Calculated properties

Task: estimate the r2SCAN result for the V_Al–B complex in ruthenium aluminide [Pm-3m, No. 221] (B next to 8 Ru and 6 Al) (remark: rough, from a coarse k-mesh).
Answer: trace of the relaxation volume tensor -6.6 Å³

Q: What does HSE06-D3(BJ) on r2SCAN+rVV10 geometries give for a bilayer of α-In2Se3-type Ga2Se3 (fourfold side down) on α-In2Se3-type Ga2Se3 (fourfold side up) sliding from AcBbA BcCaB to AcBbA CaAbC stacking (sites lettered from the bottom, anions in capitals) (remark: not checked against measurements)?
A: The electrostatic potential step change (top − bottom, in vacuum) is 27.8 mV and the half the magnitude of the change in 2D out-of-plane polarization on switching is 0.123 pC/m.

Q: What does r2SCAN+rVV10//rev-vdW-DF2 give for the reaction Mo(C6H6)* → Mo(cyclo[CCHCHCHCHCH])* + H* on Si-terminated hexagonal MoSi2(10-11) (remark: this method puts whole depositions too far uphill)?
A: The reaction energy at infinite separation of the adsorbed species is 0.16 eV.

Q: What does transition-state theory on r2SCAN+rVV10 give for the reaction MoCp2H2 → MoH(C5H5)2* + H* (MoCp2H2 = bis(cyclopentadienyl)dihydridomolybdenum) on model native oxide of Cu: Cu2O(100), bridging OH coverage 5.6 per nm² (1.43 nm² cell, gas at 10 Pa) (remark: this method missed its lab check on sticking probabilities; a lower path may exist)?
A: The activation energy of the reaction from the adsorbed state, from the local Arrhenius slope at 250 °C is 1.58 eV, the log10 of the pre-exponential factor for the reaction from the adsorbed state in s⁻¹ at 250 °C is 12.3, the log10 of the first-order rate constant for reaction of the adsorbed species, in s⁻¹, at 250 °C is -2.9, the log10 of the back-reaction rate constant in s⁻¹ at 250 °C is -0.7 and the log10(forward TOF / s⁻¹) at 250 °C, without the back reaction is -6.6.

Q: What does unimolecular rate theory on PBE0-D3(BJ) give for gaseous Al(C2H5)2(acac) (10 Pa in 100 Pa of N2, acac: acetylacetonate) (remark: the same calculation in ωB97M-V missed its lab check on main-group rates)?
A: The log10(k_tot/s⁻¹) for one-step unimolecular decomposition at 100 °C is -17.5, the log10(k_tot/s⁻¹) for one-step unimolecular decomposition at 200 °C is -11.0, the log10(k_tot/s⁻¹) for one-step unimolecular decomposition at 300 °C is -6.4, the log10(k_tot/s⁻¹) for one-step unimolecular decomposition at 400 °C is -2.6 and the T_dec (total one-step unimolecular decomposition rate = 0.01 s⁻¹) is 420 °C.

Q: What does RPBE//rev-vdW-DF2 give for the reaction CHC(O)O* → CC(O)O* + H* on Mo(110) (remark: not checked against measurements)?
A: The reaction energy at infinite separation of the adsorbed species is 0.01 eV.

Q: What does PBEsol give for a single Cu adatom on Ti(0001) under 1.5% of biaxial compression (remark: the same calculation in r2SCAN+rVV10 missed its lab check on metal adatoms; the program warned about an electronic state)?
A: The adsorption energy relative to the free atom (negative = bound) is -3.923 eV.

Q: What does r2SCAN+rVV10 give for the etch step (*Ge)2GeBr2 + HBr(g) → (*Ge)GeBr3 + *GeH (HBr breaking the Ge-Ge back bond; once the site has reacted with 1 Br2) on dimerized Ge(100)-(2×1) with one terminal Ge-Br bond per dimer atom (1.28 nm² cell) (remark: not checked against measurements; includes the strain of a crowded layer; one ligand starts as a bridge to another atom; other bonds change too)?
A: The reaction energy from separated reactants to product is 1.54 eV.

Task: estimate the rev-vdW-DF2 result for an ordered monolayer of the amine C6H7N (R-NH2 → RNH2*, R = phenyl) on unmodified HfO2(001) in the monoclinic phase (2.53 molecules per nm², 2 per cell) (remark: not checked against measurements; includes a rearrangement of the surface).
Answer: reaction energy per molecule relative to the uncoated surface and gas-phase molecules (negative = favorable) -1.81 eV and reaction energy per unit area relative to the uncoated surface and gas-phase molecules (negative = favorable) -4.6 eV/nm²

Task: estimate the RPBE ΔSCF on r2SCAN+rVV10 geometries result for an O atom (in C5MoO5; bonded to C; O-C 1.15 Å; one of 2 alike) of reacted Mo(CO)6 (split into C5MoO5 (on Ir and O) and CO (on Ir)) on Ir(111), with a quarter layer of O in fcc hollows (2×2) (coverage 0.98 per nm²) (remark: not checked against measurements; other products may be lower).
Answer: core-level shift (CLS) of O 1s, after addition of the surface's pre-adsorption work function, with respect to O bound to C in the free hexacarbonylmolybdenum(0) molecule -2.35 eV

Q: What does r2SCAN+rVV10 give for the reaction BuNH2* → BuNH2 at a full inhibitor layer of butylamine (bound by BuNH2 + OH* → C4H10N* + H2O; 3.6 per nm²) on a-Al2O3 with an OH site density of 7.2 sites/nm² (1.11 nm² cell) (remark: this method missed its lab check on layers' densities and losses; one patch of a glass that a learned potential made; the gaseous product is hardly bound there; the slab has a lower form)?
A: The energy change of reaction, with the products still adsorbed is 1.01 eV.

Q: What does r2SCAN+rVV10 give for perovskite CaTiO3 with 1 V_Ca + 1 V_O per 8 f.u. (lowest arrangement found, stress-free, space group P1, pseudocubic axes a ≤ b ≤ c) (remark: not checked against measurements; functionals give different space groups)?
A: The lattice parameter a is 3.790 Å, the cell length b is 3.818 Å, the c lattice parameter is 3.835 Å, the formula-unit volume is 55.49 Å³, the mean interoctahedral B–X–B bond angle is 154.9 degrees and the max(abs(α − 90°), abs(β − 90°), abs(γ − 90°)) is 1.0 degrees.

Task: estimate the DD-r2SCAN result for the N-Mg pair (NO–MgTi) in anatase (titanium dioxide) (in its lowest form at each charge) (remark: the pair may not be bound; not checked against measurements).
Answer: transition level ε(0/−3) measured from the VBM 2.53 eV, ∂(ε(0/-3) − E_VBM)/∂P -11 meV/GPa and ∂(E_CBM − ε(0/-3))/∂P 10 meV/GPa

Q: What does r2SCAN+rVV10 give for the etch step Cl2(g) → Cl (on a further Si) + Cl (on the site's own Si and its neighbour Si), with the surface's Si-Si parted (the first reaction of Cl2 near the Si-H end group's bond of (*Si)2(*SiH)SiH) on Si(100)(2×1)-H, one H atop each dimer atom (1.18 nm² cell) (remark: not checked against measurements)?
A: The reactant adsorption energy before reaction (negative means binding) is -0.26 eV and the reaction energy from the separated reactants to the product is -1.63 eV.

Task: estimate the ωB97X-D3(BJ) result for gaseous Al(GeH3)Cl2⁻ (doublet, anion of: dichloro(germyl)aluminium).
Answer: interatomic distance d(Al-Ge) 2.490 Å, central atom–ligand distance d(Al–Cl) 2.201 Å, angle Cl-Al-Cl 108 degrees and angle Cl-Al-Ge 107 degrees

Task: estimate the HSE06 result for polar o-phase Hf0.5Zr0.5O2 (Pca2_1) doped with Sc on 6.25% of cation sites, with 1.56% of the O sites vacant for charge compensation and a further 3.12% vacant uncompensated (stress-free, one quasi-random Hf15Zr15Sc2O61 cell) (remark: not checked against measurements).
Answer: theoretical band gap (counting any defect levels) 2.2 eV